Calculated properties

When one impact of a neutral 25 eV Ar atom on fluorinated monoclinic HfO2(-111), with 18.3 F per nm², after adding 3.1 HF per nm² (normal incidence, b = 1.60 Å and 0.76 Å to F atoms at 2.5 Å and 3.6 Å below the top respectively, Ts = 0 K, depth counted from the highest atom of the host, positive below) is calculated with r2SCAN molecular dynamics (remark: one trajectory, not a mean), the projectile depth d(t = 36.8 fs) is 1.38 angstrom, the projectile depth d(t = 43 fs) is 1.99 angstrom, the projectile depth d(t = 48.4 fs) is 2.41 angstrom, the projectile depth d(t = 88.4 fs) is 3.45 angstrom, the projectile depth d(t = 185.9 fs) is 2.34 angstrom and the projectile depth d(t = 286.4 fs) is -0.60 angstrom.
We ran DD-PBE0 on HSE06 geometries on the oxygen-beryllium pair (O_{As}–Be_{Ga}) in zinc-blende GaAs (charge -1, spin 1/2, about Cs symmetry, nucleus: Ga with 4 As at 2.44 to 2.46 Å, 4.06 Å from the atom with the most spin) (remark: this charge is never the stable one; the isotropic part lacks core polarization) and found that its ⁶⁹Ga isotropic hyperfine coupling is 116 MHz and its ⁶⁹Ga anisotropic hyperfine parameter b (A∥ = a + 2b) is 5.98 MHz.
We ran rev-vdW-DF2 on a single Cl adatom on bare TiC(100) (remark: not checked against measurements) and found that its energy change on adsorbing an isolated atom on the surface (negative if bound) is -2.704 eV.
When Cd on Ga's site next to a vacancy of Ga in wurtzite GaN [P63mc] (net spin 2 μB at charge +2 and 1 μB at charge +1) is calculated with DFT-HSE06 (remark: the same atoms are lower as another defect; such values missed their lab check), the lattice relaxation energy in charge state +2, starting from the relaxed structure of charge state +1 is 0.68 eV, the SHR in charge state +2, from the geometry of charge state +1 is 18, the energy of the effective phonon mode at charge +2, 1D configuration coordinate for the +2/+1 transition is 33 meV, the lattice relaxation energy in charge state +1, starting from the relaxed structure of charge state +2 is 0.62 eV, the SHR in charge state +1, from the geometry of charge state +2 is 16 and the energy of the effective phonon mode at charge +1, 1D configuration coordinate for the +2/+1 transition is 33 meV.
When an O atom (bonded to 2 In and 2 Zn; 3.09 Å from the defect) at an O vacancy (charge +2; the missing O was bonded to 2 In and 2 Zn; nearest metals Zn at 2.4 Å, In at 2.5 Å, Zn at 2.7 Å, In at 2.8 Å and Zn at 2.9 Å) in indium zinc oxide (amorphous, 1 In per 1 Zn) is calculated with HSE06 on r2SCAN geometries (remark: such values missed their lab check; a learned potential made the glass), the oxygen-17 quadrupolar coupling C_Q is 5.40 MHz.
When the etch step (*O)2SiF2 + HCl(g) → (*O)SiClF2 + *OH (HCl breaking the Si-O back bond; once the site has reacted with 1 HF) on amorphous SiO2 with an areal fluorine density of 4.1 atoms/nm² (cleavage of the 1.60 Å bond of the Si initially coordinated by F at 1.56 and 1.57 Å and O at 1.60 and 1.60 Å, cell area 1.45 nm²) is calculated with r2SCAN+rVV10 (remark: one patch of a glass that a learned potential made; one site of one small amorphous model; the surface is metastable, as it has a lower form), the Si-Cl distance at the transition state (a bond that the reaction forms) is 2.43 Å, the O-H distance at the transition state (a bond that the reaction forms) is 1.08 Å, the scissile Cl–H bond length in the transition structure is 1.73 angstrom, the scissile Si–O bond length in the transition structure is 1.77 angstrom and the lower limit of the transition-state imaginary vibrational frequency is 207 cm^-1.
When copper replacing germanium in Ge4SeS3 [No. 2] (ordered alloy, site 2i, nearest neighbors S ×2 and Se ×1, mean distance 2.48 Å, μ set to pure-element values) is calculated with r2SCAN+rVV10 with HSE06 band edges (remark: not checked against measurements), the formation energy (EF = Eg/2) is 0.10 eV and the most stable charge state with the Fermi level at midgap is -1 e.
We ran PBEsol ΔSCF on r2SCAN+rVV10 geometries on an O atom (in CH3AlClO3; bonded to C and O; accepting an H bond from O) of the adsorbed product of the step O-AlMeCl* + O3 → O-AlCl(OOOMe)* (earlier: AlMe2Cl monomer binds at O-H and loses Me as CH4) on surface-hydroxylated (0001) α-Al2O3 (areal density of bridging OH = 15.3 nm⁻²) (adsorbed at an areal density of 0.73/nm²) (remark: its lab check passed, but had no case like this; the product may have lower forms; less sure, as electrons probably drifted into a level that the hole pulls down) and found that its EB(O 1s) (adsorbate-free surface E_vac = 0, calibrated to one experimental line) is 537.47 eV and its O 1s chemical shift referenced to the substrate's own O 1s line is 3.13 eV.
When an O atom (bonded to 1 In and 2 Ga; 3.21 Å from the defect) at an O vacancy (charge +2; the missing O was bonded to 1 In and 2 Ga; nearest metals Ga at 1.7 Å, Ga at 2.3 Å, In at 2.5 Å, Ga at 3.0 Å and Ga at 3.2 Å) in indium gallium oxide (amorphous, 1 In per 5 Ga) is calculated with LAK on r2SCAN geometries (remark: such values missed their lab check; a learned potential made the glass; the sign means little, as η is near 1), the oxygen-17 quadrupolar coupling C_Q is -4.49 MHz.
We ran HISS + transition-state theory with r2SCAN prefactors on interstitial H in amorphous In-Hf-Zn-O with an In:Hf:Zn atomic ratio of 3:1:2 (structure 5, 145 atoms per cell) (remark: a learned potential made the glass; the activation energy is too high, to judge by measurements on In-Ga-Zn oxides) and found that its log10 of the defect diffusion coefficient in cm²/s at 100 °C, with the Fermi level at the CBM and trapping at charge -1 is -21.1, its log10 of the defect diffusion coefficient in cm²/s at 200 °C, with the Fermi level at the CBM and trapping at charge -1 is -16.9, its log10 of the defect diffusion coefficient in cm²/s at 300 °C, with the Fermi level at the CBM and trapping at charge -1 is -14.1 and its log10 of the defect diffusion coefficient in cm²/s at 400 °C, with the Fermi level at the CBM and trapping at charge -1 is -12.1.
When tetragonal (P42/nmc) Hf0.5Zr0.5O2 with N on 3.12% and F on 3.12% of the anion sites (fully relaxed, single Hf16Zr16O60N2F2 SQS) is calculated with DFT-PBEsol (remark: not checked against measurements; the tetragonal cell is distorted, and is tetragonal only on average), the min(apc, bpc, cpc) is 5.072 angstrom, the intermediate edge length of the pseudocubic cell is 5.086 angstrom and the pseudocubic long-axis length is 5.193 angstrom.
When sodium replacing bismuth in paraguanajuatite (Bi2Se3) is calculated with DD-RSH-CAM + a hydrogenic model with r2SCAN's band mass (remark: spin-orbit coupling matters here, and is left out; this method missed its lab check), the acceptor level (0/-1) above Ev is 0.00 eV, the acceptor level (0/-1) below Ec is 0.75 eV, the double acceptor level (-1/-2) above Ev is 0.00 eV and the double acceptor level (-1/-2) below Ec is 0.75 eV.
When the silicon-nitrogen pair (Si_{La}–N_{O}) in hexagonal La2O3 [No. 164] (q = +3, 4-coordinate O site, point group C1) is calculated with RPBE at r2SCAN's lattice, the N–O bond length at the defect is 1.379 angstrom and the average distance between the defect Si atom and 3 neighboring O atoms is 1.652 angstrom.
We ran RPBE on rescaled r2SCAN geometries on interstitial carbon in Os [No. 194] (most favorable site, C 6-fold coordinated to Os, μ_C referenced to CH4 consumed and H2 formed) (remark: the same calculation in r2SCAN missed its lab check on heats of solution) and found that its E_sol (no ZPE) is 4.37 eV and its energy of dissolution (r2SCAN ZPVE included) is 3.84 eV.
We ran ωB97M-V/SMD//B3LYP-D4 on the oxidative attack of H2O2 on the Ge–Si bond of the GeH2(SiH3)–SiH3 cluster model of SiGe in water (2 extra explicit H2O, [etchant] = 1 M, multistep oxidation pathway) (remark: this method missed its lab check; ωB97M-V's barriers for Ge and SiGe are far above those from measured etch rates) and found that its activation free energy at 25 °C (largest rise from the reactants or any earlier minimum) is 140.0 kJ mol⁻¹, its log10(k_Eyring/s⁻¹) per bond at 25 °C with 1 mol/L etchant is -11.7 and its log k2 (Eyring, per bond, k2 in M⁻¹ s⁻¹, 25 °C, infinite dilution) is -11.7.
We ran optB88-vdW//rev-vdW-DF2 on the reaction AlH3(N(CH3)3)* → AlH3* + N(CH3)3* on Al-terminated Al3Ti(110) precovered with 6.4 I per nm² (1.4 nm² cell) (remark: the same calculation in rev-vdW-DF2 missed its lab check on clean surfaces' barriers; the layer has a lower arrangement that the search missed; only an estimate, as no saddle converged; it binds differently on the clean surface) and found that its transition-state energy relative to that on the clean surface, both referenced to the gas phase is 0.57 eV.